First-principles data

We ran PBEsol on HSE06 geometries on a Li-on-Ga substitution complexed with a Fe-on-Ga substitution in GaN (net charge +1, S = 3 spin state, roughly Cs-symmetric) (remark: may be spin-contaminated; not a gapped ground state in this method) and found that its net spin on all the Fe atoms is 3.20 electrons, its net spin on all the Ga atoms is 0.18 electrons, its net spin on all the Li atoms is 0.05 electrons and its net spin on all the N atoms is 2.58 electrons.